Calculated properties

L12 SnPd3, XPS Pd 3d signal, reference: palladium, in space group 225 / DFT-r2SCAN / binding energy relative to the Fermi level 335.78 eV / binding energy shift ΔEB 0.70 eV / core-level shift in the initial-state approximation 0.02 eV / screening contribution to ΔEB 0.68 eV
A15 GaNb3, XPS Ga 2p signal, reference: gallium, in space group 64 / DFT-r2SCAN / binding energy relative to the Fermi level 1115.62 eV / binding energy shift ΔEB -0.78 eV / core-level shift in the initial-state approximation -0.79 eV / screening contribution to ΔEB 0.01 eV